DFT results

diamond cubic Si (Fd-3m), As interstitial (As_i), charge 0, spin 1/2, about Cs symmetry, nucleus: Si with 1 As at 2.27 Å and 3 Si at 2.31 to 2.36 Å, 2.27 Å from the atom with the most spin by r2SCAN on HSE06 geometries => integrated spin magnetization in the atom's Voronoi volume 0.011 electrons
4H-SiC (P63mc), C–O complex (C_i–O_i), 4H polytype, charge -1, spin 1/2, about Cs symmetry, nucleus: Si with 4 C at 1.83 to 1.89 Å, 2.61 Å from the atom with the most spin, mean of 2 alike by r2SCAN on HSE06 geometries => integrated spin magnetization in the atom's Voronoi volume 0.037 electrons
HfO2 (Pca21), vacancy of Hf, charge -1, spin 1/2, about C1 symmetry, nucleus: Hf with 7 O at 1.98 to 2.27 Å, 4.59 Å from the atom with the most spin by DD-PBE0 on HSE06 geometries (remark: the state is in doubt; the electron may be partly the host's own) => integrated spin magnetization in the atom's Voronoi volume 0.000 electrons